Task: estimate the PBEsol result for the band of the O-H stretch of weakly hydrogen-bonded OH bonded to Si (the higher in wavenumber of 2 such; 3 modes per cell) at the reacting site before the step O-H* + HfCl4 → O-HfCl3* + HCl on (101) surface of α-cristobalite SiO2 with 4.9 Q³ silanols/nm² (cell covering 1.6 square nanometres) (remark: not checked against measurements).
Answer: infrared intensity (per cell, field normal to the surface) 4.5 km/mol

Task: estimate the HSE06-D3(BJ)//r²SCAN+rVV10 result for the ligand transfer F* + Hhfac → hfac* + HF, which hands hfac to a top Ga atom (originally bonded to 3 F and 2 O) on fluorinated β-Ga2O3(010), with 11.6 F per nm² (1.37 nm² cell) (remark: r2SCAN+rVV10 missed its lab check on barriers; a lower path may exist; a more strongly bound state lies off this path; the surface is metastable, as it has a lower form).
Answer: overall barrier (largest rise from any state to a later one, desorption included) 0.79 eV